{"formula": "Nb5Se4", "sg": "I4/m, no. 87", "case": "point defect Pb_{Nb} (7-fold site), 1 of 15 replaced", "xc": "HSE06", "density of states within about 0.4 eV of the Fermi level [states/eV per atom]": 0.388}
{"formula": "V6AuSi", "sg": "Pm-3, no. 200", "xc": "r²SCAN", "density of states within about 0.4 eV of the Fermi level [states/eV per atom]": 1.018, "spin polarisation near the Fermi level [%]": -1.16, "largest spin moment on one atom [μB]": 0.420}
{"formula": "filled beta-Mn-type Mo3Ni2N", "case": "point defect V_{Ni}^0, simulation box of 24 atoms", "xc": "HISS", "remark": "doubtful: the average over energy may be far from the value at the Fermi level itself, and can even change the other way", "density of states within about 0.4 eV of the Fermi level [states/eV per atom]": 0.421}
{"formula": "HfZr6N7", "sg": "I4/mmm", "case": "O substituting for N (site 2 of 4), 7.14% O", "xc": "PBEsol", "density of states within about 0.4 eV of the Fermi level [states/eV per atom]": 0.333}
{"formula": "Sc2Nb3Ge3", "sg": "Amm2, no. 38", "xc": "r2SCAN+rVV10", "density of states within about 0.4 eV of the Fermi level [states/eV per atom]": 0.493}
{"formula": "NbIr3", "sg": "Pm-3m", "case": "Cu substituting for Nb, 1 in 8", "xc": "r2SCAN+rVV10", "density of states within about 0.4 eV of the Fermi level [states/eV per atom]": 0.543}
{"formula": "M-EuTaO4", "case": "point defect N_{O} (3-fold site), 1 of 16 replaced", "xc": "r²SCAN", "density of states within about 0.4 eV of the Fermi level [states/eV per atom]": 0.233, "spin polarisation near the Fermi level [%]": 99.60, "net spin moment of the cell [μB]": 23, "largest spin moment on one atom [μB]": 6.073}
{"formula": "Pt7Ag6", "sg": "R-3m, no. 166", "xc": "PBEsol", "density of states within about 0.4 eV of the Fermi level [states/eV per atom]": 0.514}
{"formula": "Nb3VN4", "sg": "P3m1", "case": "neutral Nb vacancy (site 3 of 3), 32-atom cell", "xc": "r2SCAN+SOC", "density of states within about 0.4 eV of the Fermi level [states/eV per atom]": 0.511}
{"formula": "Ca2Pd6As3", "sg": "P31m, no. 157", "xc": "r2SCAN+SOC", "density of states within about 0.4 eV of the Fermi level [states/eV per atom]": 0.318}
{"formula": "PtTe", "sg": "R-3m, no. 166", "case": "point defect Ge_{Pt}, 1 of 14 replaced", "xc": "rev-vdW-DF2", "density of states within about 0.4 eV of the Fermi level [states/eV per atom]": 0.480}
{"formula": "Y5Co2Pt", "sg": "Fmmm", "xc": "optPBE-vdW", "density of states within about 0.4 eV of the Fermi level [states/eV per atom]": 0.931}
{"formula": "TiPt4Pd3Si8", "sg": "Pm, no. 6", "case": "point defect V_{Si}^0 (site 2 of 8), simulation box of 32 atoms", "xc": "PBEsol", "density of states within about 0.4 eV of the Fermi level [states/eV per atom]": 0.388}
{"formula": "Ca3Ag6SnSi5", "sg": "Fmm2, no. 42", "xc": "PBEsol", "density of states within about 0.4 eV of the Fermi level [states/eV per atom]": 0.302, "energy of mixing from CaAg2Si2 and CaAg2Sn2 in the I4/mmm structure [meV/atom]": 13.14}
{"formula": "HfZrTiN3", "sg": "P-6m2, no. 187", "xc": "r2SCAN+SOC", "density of states within about 0.4 eV of the Fermi level [states/eV per atom]": 0.278}
{"formula": "Ti2Te3", "sg": "R-3, no. 148", "xc": "r2SCAN+SOC", "density of states within about 0.4 eV of the Fermi level [states/eV per atom]": 0.738}